[r²SCAN+rVV10] PdAuBi3 (Pm): bulk modulus = 69 GPa
[r²SCAN] monoclinic Be49C17N10 (No. 8): bulk modulus = 208 GPa
[r²SCAN] rhombohedral Pb4Ir3WO14 (No. 166): bulk modulus = 163 GPa
[r²SCAN] monoclinic La3Ti20N30 (No. 10): bulk modulus = 166 GPa
[r²SCAN] tetragonal Mn10AlSi9N20 (No. 82): bulk modulus = 192 GPa
[r²SCAN+U] monoclinic FeTaO4 (No. 13): bulk modulus = 211 GPa
[r²SCAN+rVV10] rhombohedral MgHfTe3 (No. 148): bulk modulus = 50 GPa
[r²SCAN+rVV10] trigonal Na2Pd2In (No. 164): bulk modulus = 43 GPa
[r²SCAN] orthorhombic Rb2YPd5As2 (No. 63): bulk modulus = 35 GPa
[r²SCAN+rVV10] rhombohedral Mg19OsS20 (No. 166): bulk modulus = 86 GPa
[r²SCAN] rhombohedral Zr8ON8 (No. 160): bulk modulus = 224 GPa
[GGA-PBEsol] Ti16Ga7C8Cl (P-6m2): bulk modulus = 147 GPa
[r²SCAN+rVV10] K2Nd18Te21 (P-3): bulk modulus = 54 GPa
[r²SCAN] cubic KPO3 (No. 198): bulk modulus = 25 GPa
[r²SCAN] triclinic Ba7Ir2O13 (No. 1): bulk modulus = 59 GPa
[r²SCAN] monoclinic Li2Sc3Zr5N9 (No. 10): bulk modulus = 200 GPa
[r²SCAN] tetragonal Ta2Nb3Ni17TlSb2 (No. 123): bulk modulus = 110 GPa
[r²SCAN] trigonal NaCuNb2S4 (No. 156): bulk modulus = 98 GPa
[r²SCAN] CuHg2GaS4 (I-4): bulk modulus = 70 GPa
[r²SCAN] Nb3VO10 (Imm2): bulk modulus = 112 GPa
[r²SCAN+rVV10] orthorhombic CuAlSe2 (No. 26): bulk modulus = 74 GPa; vs measured: CuAlSe2 (chalcopyrite, I-42d): bulk modulus 84 GPa
[r²SCAN+rVV10] cubic SrLaMnAlO6 (No. 216): bulk modulus = 201 GPa
[r²SCAN+rVV10] YGeTe (P-3m1), no spin: bulk modulus = 33 GPa
[r²SCAN] hexagonal Be3In2Si6O18 (No. 192): bulk modulus = 170 GPa
[r²SCAN+U] monoclinic Na2VSi2O7 (No. 15): bulk modulus = 93 GPa
[r²SCAN] CeTh6ZrO16 (R-3m): bulk modulus = 201 GPa
[r²SCAN] rhombohedral MgGa2GeO6 (No. 146): bulk modulus = 213 GPa
[r²SCAN+U+rVV10] tetragonal VMoO5 (No. 85): bulk modulus = 38 GPa
[r²SCAN] tetragonal MgPtZn2 (No. 139): bulk modulus = 125 GPa
[r²SCAN] TiMoCoSi2 (Imm2): bulk modulus = 212 GPa
[r²SCAN] orthorhombic Ta7Sb2Se (No. 25): bulk modulus = 70 GPa
[r²SCAN+rVV10] monoclinic B2SO6 (No. 14): bulk modulus = 24 GPa